First-principles data

[PET-OMAD-S (machine-learned potential)] ordered Hf₀.₄Ti₀.₆N (space group Immm, no. 71), -1.5% (010) biaxial strain: strain energy = 9.231 meV per atom, mean in-plane stress σ∥ (positive = tensile) = -10.08 GPa
[CHGNet 0.3.0 (machine-learned potential)] Fe₇Pd (space group Cmmm, no. 65), +1% [100] uniaxial strain: strain energy = 0.114 meV per atom, tension-positive uniaxial stress = 0.270 GPa
[DFT (LDA)] ZnGaAlO4 (space group Imma), +4.5% biaxial strain in the (100) plane, other dimensions held: strain energy = 55.28 meV per atom, mean in-plane stress σ∥ (positive = tensile) = 18.35 GPa
[vdW-DF-cx] YAlO₃ (yttrium monoaluminate) (space group R3̄, no. 148), +0.5% (0001) biaxial strain (remark: doubtful: it includes the strain energy of another functional's geometry): strain energy = -1.151 meV per atom
[DFT-PBEsol] ordered Hf₀.₇₅Ti₀.₂₅O₂ (space group Immm, no. 71), +0.75% (001) biaxial strain (remark: doubtful): strain energy = 2.291 meV per atom
[MACE-MPA-0+D3(BJ) (machine-learned potential)] MgO₆Zn₅ (space group R3, no. 146), +3% (101̄0) biaxial strain: strain energy = 12.62 meV per atom, mean in-plane stress σ∥ (positive = tensile) = 5.653 GPa
[r²SCAN+D3(BJ)] LiOH (anhydrous lithium hydroxide) (space group P4/nmm, no. 129), -1.6% [110] uniaxial strain: strain energy = 0.563 meV per atom, tension-positive uniaxial stress = -1.353 GPa
[DFT-PBEsol] Al₂GaInN₄ (space group P4̄2m, no. 111), sheared by +6.75% between the [110] and [001] axes: strain energy = 22.18 meV per atom, shearing stress (τ) = 8.909 GPa
[EAM (force field)] Cu₇Ni (space group C2/m, no. 12), -1.2% (001) biaxial strain: strain energy = 3.132 meV per atom, mean in-plane stress σ∥ (positive = tensile) = -3.687 GPa
[PET-OMat-S (machine-learned potential)] CdFe₂O₆Sr₃ (space group C2/m, no. 12), +0.8% (100) biaxial strain: strain energy = 1.093 meV per atom, mean in-plane stress σ∥ (positive = tensile) = 1.456 GPa
[MACE-MPA-0 (machine-learned potential)] CrMoO₆ (space group Amm2, no. 38), -0.75% (001) biaxial strain (remark: doubtful: it relaxed to a cell whose proportions differ from the given one's by over 8%): strain energy = 0.537 meV per atom, mean in-plane stress σ∥ (positive = tensile) = -0.706 GPa
[DFT-PBEsol] ordered Sn₀.₂Si₀.₈C (space group R3m, no. 160), -1.6% [11̄00] uniaxial strain: strain energy = 3.620 meV per atom, tension-positive uniaxial stress = -6.289 GPa
[PET-MAD-S 1.6 (machine-learned potential)] C₄PdPtRb₄ (space group P3̄m1, no. 164), -1.5% (0001) biaxial strain: strain energy = 2.516 meV per atom, mean in-plane stress σ∥ (positive = tensile) = -1.078 GPa
[rigid-ion Morse (force field)] Ba₂O₉SrTi₃ (space group Amm2, no. 38), -0.5% (001) biaxial strain (remark: doubtful): strain energy = 0.685 meV per atom, mean in-plane stress σ∥ (positive = tensile) = -1.767 GPa
[DFT-r2SCAN] stannite copper cadmium germanium selenide (space group I4̄2m, no. 121), +1.5% (110) biaxial strain: strain energy = 3.367 meV per atom, mean in-plane stress σ∥ (positive = tensile) = 1.609 GPa
[SevenNet-l3i5 (machine-learned potential)] NbVW₂ (space group P2/m, no. 10), -1.2% [010] uniaxial strain: strain energy = 0.911 meV per atom, tension-positive uniaxial stress = -1.503 GPa